Simulation summary

formula & case & method & remark & result \\
\hline
amorphous In-Ga-Zn oxide (In:Ga:Zn = 2:1:2) & Zn atom (bonded to 5 O at 1.90 to 2.29 Å), defect-free, quenched sample 4 & LAK on r2SCAN geometries & such values missed their lab check; a learned potential made the glass & C_Q (e²qQ/h) of ⁶⁷Zn 15.3 MHz \\
amorphous 2:1:1 indium-gallium-zinc oxide & Zn atom (bonded to 4 O; 2.69 Å from the defect) at interstitial H (charge -1; as a hydroxyl; nearest metals Ga at 2.4 Å, In at 2.5 Å, In at 2.6 Å, Zn at 2.7 Å and In at 3.0 Å) & LAK on r2SCAN geometries & such values missed their lab check; a learned potential made the glass; it may ionize in a larger cell; metals trap two of the electrons, and in HSE06 such forms are almost never as stable as charge +1; the sign means little, as η is near 1 & C_Q (e²qQ/h) of ⁶⁷Zn 26.1 MHz \\
amorphous In-Zn-O with In:Zn = 5:1 & Zn atom (bonded to 5 O; 3.50 Å from the defect) at an O vacancy holding one H (charge +1; as H on metal; the missing O was bonded to 3 In; nearest metals In at 2.1 Å, In at 2.3 Å, In at 2.5 Å, In at 3.1 Å and In at 3.2 Å) & r²SCAN & such values missed their lab check; a learned potential made the glass & C_Q (e²qQ/h) of ⁶⁷Zn 32.1 MHz; quadrupole asymmetry parameter η 0.81 \\
amorphous In-Zn-O with In:Zn = 1:1 & Zn atom (bonded to 4 O; 3.54 Å from the defect) at an O vacancy holding one H (charge +1; as H on metal; the missing O was bonded to 2 In and 1 Zn; nearest metals In at 2.0 Å, Zn at 2.1 Å, In at 2.2 Å, In at 3.1 Å and Zn at 3.7 Å) & r²SCAN & such values missed their lab check; a learned potential made the glass & C_Q (e²qQ/h) of ⁶⁷Zn 18.4 MHz; quadrupole asymmetry parameter η 0.23 \\
InGaZnO4 quenched into the amorphous state at 3 K ps⁻¹ & Zn atom (bonded to 4 O at 1.92 to 2.39 Å), pristine structure from quench run 1 & r2SCAN with semicore states & such values missed their lab check; a learned potential made the glass & C_Q (e²qQ/h) of ⁶⁷Zn 38.6 MHz \\
amorphous 1:2:1 indium-gallium-zinc oxide & Zn atom (bonded to 5 O at 1.90 to 2.49 Å), pristine structure from quench run 1 & HSE06 on r2SCAN geometries & such values missed their lab check; a learned potential made the glass & C_Q (e²qQ/h) of ⁶⁷Zn -29.3 MHz \\
amorphous 1:3:6 indium-gallium-zinc oxide & Zn atom (bonded to 4 O; 3.95 Å from the defect) at interstitial H (charge -1; as a hydroxyl; nearest metals Ga at 2.4 Å, Zn at 2.6 Å, In at 2.7 Å, In at 2.7 Å and Zn at 3.0 Å) & LAK on r2SCAN geometries & such values missed their lab check; a learned potential made the glass; metals trap two of the electrons, and in HSE06 such forms are almost never as stable as charge +1 & C_Q (e²qQ/h) of ⁶⁷Zn 15.3 MHz \\
amorphous 3:1:2 indium-gallium-zinc oxide & Zn atom (bonded to 4 O; 3.71 Å from the defect) at an O vacancy holding one H (charge +1; as H on metal; the missing O was bonded to 3 In and 1 Ga; nearest metals In at 2.0 Å, In at 2.2 Å, In at 2.3 Å, Ga at 2.8 Å and Zn at 3.2 Å) & HSE06 on r2SCAN geometries & such values missed their lab check; a learned potential made the glass & C_Q (e²qQ/h) of ⁶⁷Zn 32.7 MHz \\
amorphous 3:2:1 indium-gallium-zinc oxide & Zn atom (bonded to 4 O; 3.94 Å from the defect) at interstitial H (charge -1; as a hydroxyl; nearest metals Zn at 2.3 Å, In at 2.5 Å, Ga at 2.6 Å, In at 2.8 Å and In at 3.4 Å) & r²SCAN & such values missed their lab check; a learned potential made the glass; it may ionize in a larger cell; metals trap two of the electrons, and in HSE06 such forms are almost never as stable as charge +1; the sign means little, as η is near 1 & C_Q (e²qQ/h) of ⁶⁷Zn 34.4 MHz; quadrupole asymmetry parameter η 0.99 \\
amorphous In-Zn-O with In:Zn = 1:3 & Zn atom (bonded to 4 O at 1.95 to 2.02 Å) (the higher in coupling of 2 such), pristine structure from quench run 2 & r2SCAN with semicore states & such values missed their lab check; a learned potential made the glass & C_Q (e²qQ/h) of ⁶⁷Zn -11.9 MHz \\
amorphous In-Ga-Zn oxide (In:Ga:Zn = 1:1:4) & Zn atom (bonded to 4 O; 3.70 Å from the defect) at interstitial H (charge -1; as a hydroxyl; nearest metals Zn at 2.3 Å, In at 2.6 Å, Ga at 2.7 Å, In at 2.8 Å and Ga at 2.8 Å) & HSE06 on r2SCAN geometries & such values missed their lab check; a learned potential made the glass; it may ionize in a larger cell; metals trap two of the electrons, and in HSE06 such forms are almost never as stable as charge +1 & C_Q (e²qQ/h) of ⁶⁷Zn 20.3 MHz \\
amorphous In-Ga-Zn oxide (In:Ga:Zn = 2:1:3) & Zn atom (bonded to 4 O; 2.92 Å from the defect) at an O vacancy holding two H (charge +2; as one H on metal and a hydroxyl; the missing O was bonded to 1 In and 3 Zn; nearest metals Zn at 1.7 Å, Zn at 2.2 Å, Zn at 2.2 Å, In at 2.5 Å and Zn at 3.0 Å) & HSE06 on r2SCAN geometries & such values missed their lab check; a learned potential made the glass & C_Q (e²qQ/h) of ⁶⁷Zn -18.4 MHz \\
amorphous 1:1:2 indium-gallium-zinc oxide & Zn atom (bonded to 4 O; to 5 O without the defect; 2.99 Å from the defect) at interstitial H (charge -1; as H on metal; nearest metals In at 1.8 Å, In at 2.0 Å, In at 2.9 Å, Zn at 3.0 Å and Zn at 3.0 Å) & HSE06 on r2SCAN geometries & such values missed their lab check; a learned potential made the glass; usually not the lowest form at this charge; includes a lasting rearrangement of the glass; the sign means little, as η is near 1 & C_Q (e²qQ/h) of ⁶⁷Zn -11.1 MHz \\
amorphous Ga-Zn-O with Ga:Zn = 1:5 & Zn atom (bonded to 4 O; 3.18 Å from the defect) at interstitial H (charge -1; as H on metal; nearest metals Zn at 1.6 Å, Zn at 1.7 Å, Zn at 3.2 Å, Zn at 3.2 Å and Zn at 3.2 Å) & r²SCAN & such values missed their lab check; a learned potential made the glass; usually not the lowest form at this charge & C_Q (e²qQ/h) of ⁶⁷Zn -23.1 MHz; quadrupole asymmetry parameter η 0.42 \\
amorphous In-Ga-Zn oxide (In:Ga:Zn = 5:1:3) & Zn atom (bonded to 5 O; to 4 O without the defect; 3.66 Å from the defect) at an O vacancy holding one H (charge +1; as H on metal; the missing O was bonded to 3 In and 1 Zn; nearest metals Zn at 1.6 Å, In at 2.1 Å, In at 2.6 Å, Zn at 3.0 Å and In at 3.0 Å) & HSE06 on r2SCAN geometries & such values missed their lab check; a learned potential made the glass & C_Q (e²qQ/h) of ⁶⁷Zn 35.2 MHz \\
amorphous 4:1:1 indium-gallium-zinc oxide & Zn atom (bonded to 5 O; 3.91 Å from the defect) at interstitial H (charge +1; as a hydroxyl; nearest metals In at 2.7 Å, Ga at 2.7 Å, In at 2.7 Å, In at 2.8 Å and In at 2.9 Å) & r²SCAN & such values missed their lab check; a learned potential made the glass & C_Q (e²qQ/h) of ⁶⁷Zn 26.4 MHz; quadrupole asymmetry parameter η 0.33 \\